Within optB88-vdW//rev-vdW-DF2, the reaction Ru(Me-amd)2(CO)2* → Ru(Me-amd)(CO)2* + Me-amd* on Ru(0001) precovered with 7.5 O per nm² (1.59 nm² cell, Me-amd: N,N'-dimethylacetamidinate) (remark: the same calculation in rev-vdW-DF2 missed its lab check on clean surfaces' barriers; the barrier may be far too high, as the path may not begin at the reactant's lowest pose) is found to have an energy barrier for the surface reaction from the adsorbed initial state of 1.74 eV and a transition-state energy relative to the gas-phase reactant of -1.72 eV.